First-principles data

r²SCAN+rVV10 predicts that Cmc2_1 WP2(111) on top of R-3m Bi(0001) has a work of interfacial separation of 0.923 J/m², a shortest interatomic distance across the interface of 2.80 Å and a contact potential of 0.536 eV.
r²SCAN+rVV10 gives P6_3/mmc Mo2GaC(0001) on top of Fm-3m TaN(100), lattice match 2 a work of interfacial separation of 3.68 J/m², a shortest interatomic distance across the interface of 2.20 Å and a contact potential of 1.55 eV.
r²SCAN+rVV10 gives Pnma IrGe(011) on top of P6_3mc AlN(11-20) (remark: this method failed a lab check: work of separation) a work of interfacial separation of 1.84 J/m².
r²SCAN+rVV10 predicts that P-1 HfZrO4(101) [baddeleyite (-101)] on P21/c As2Se3(010) has a work of interfacial separation of 0.620 J/m², a shortest interatomic distance across the interface of 1.87 Å and an interface dipole of -0.674 eV.